DFT results

PBEsol predicts that U₂PN₂ in P3̄m1, no. 164 has a DOS near EF (about ±0.2 eV) of 1.747 states/eV per atom, a DOS spin polarization near EF of 37.96 %, a largest local magnetic moment (spin contribution) of 0.506 μB, a νH of 0.248, a longitudinal sound speed in the polycrystalline material of 4.994 km s⁻¹ and a shear sound speed (polycrystalline) of 2.891 km s⁻¹. Experiment gives U2PN2 (P-3m1) an ordered moment of 1.7 μB (for U, 4.2 K).

vdW-DF-cx predicts that Ca2W2N5 in C2/m has a DOS near EF (about ±0.2 eV) of 0.181 states/eV per atom.

r²SCAN+rVV10 predicts that VPt3 in Pm-3m has a DOS near EF (about ±0.2 eV) of 0.950 states/eV per atom, an average Fermi velocity of 2.932 10⁵ m/s, a DOS spin polarization near EF of 63.74 % and a largest local magnetic moment (spin contribution) of 1.674 μB. As measured, VPt3 (phase not stated) has an ordered moment of 1 μB (for V, 1.7 K, atomically ordered).

PBEsol gives Al₃PtY₄ in Pmm2, no. 25 (-4.5% biaxial strain in the (010) plane, other dimensions held) a DOS near EF (about ±0.2 eV) of 0.870 states/eV per atom, an elastic strain energy of 53.26 meV per atom and a direction-averaged in-plane stress σip (positive for tension) of -8.891 GPa.

r2SCAN gives CuCo₂Mo in I4/mmm, no. 139 a DOS near EF (about ±0.2 eV) of 0.580 states/eV per atom and an average Fermi velocity of 3.767 10⁵ m/s.

r²SCAN+rVV10 predicts that Mo₄W₂Nb in I4mm, no. 107 has a DOS near EF (about ±0.2 eV) of 0.416 states/eV per atom.

r²SCAN+SOC gives MoNb in C2/m, no. 12 a DOS near EF (about ±0.2 eV) of 0.619 states/eV per atom.

LAK predicts that SnPdNiSr in P6̄m2, no. 187 has a DOS near EF (about ±0.2 eV) of 0.571 states/eV per atom.

HSE06 gives A15 RhCr₃ (+1.5% shear strain between [110] and [001]) a DOS near EF (about ±0.2 eV) of 0.797 states/eV per atom, an elastic strain energy of 0.362 meV per atom and a stress in shear of 0.811 GPa.

PBEsol+SOC gives VTiS₃Se in Pm, no. 6 a DOS near EF (about ±0.2 eV) of 0.548 states/eV per atom, a largest local magnetic moment (spin contribution) of 0.870 μB and a maximum magnitude of the site-projected orbital moment of 0.016 μB.

PBEsol predicts that TiPtMo in Cmmm, no. 65 has a DOS near EF (about ±0.2 eV) of 0.892 states/eV per atom, a modulus of rigidity (Hill average) of 67.37 GPa, a Hill-averaged Young's modulus of 184.2 GPa, a νH of 0.367, a longitudinal sound speed in the polycrystalline material of 5.093 km s⁻¹ and a shear sound speed (polycrystalline) of 2.337 km s⁻¹.

rSCAN gives Ta₃B₂ in P4/mbm, no. 127 (-4.5% biaxial strain in the (110) plane, other dimensions held) a DOS near EF (about ±0.2 eV) of 0.236 states/eV per atom.